Simulation summary

compound & symmetry & case & method & net spin magnetisation per cell [μ_B] & maximum local spin moment [μ_B] \\
\hline
Li2AgInCl6 & R3 & Sn substituting for In, 1 in 4 & r²SCAN+rVV10 & 1 & 0.283 \\